Calculations on a free-standing (101) slab of tetragonal (P42/nmc) Hf0.5Zr0.5O2 with 6 cation layers (indexed on a 3.6 × 3.6 × 5.2 Å cell, Hf and Zr in alternate planes, with 2 H2O taken up on each face, doped with 1 La for Hf and 1 interstitial H per 45 Å² cell, dopants in the outermost cation layer at the face with the higher vacuum level before doping) with PBEsol on r²SCAN+rVV10 geometries (remark: not checked against measurements; sensitive to the arrangement of H) yield a change on doping in the vacuum-level step (face with the higher vacuum level before doping minus face with the lower vacuum level before doping) of -0.82 eV.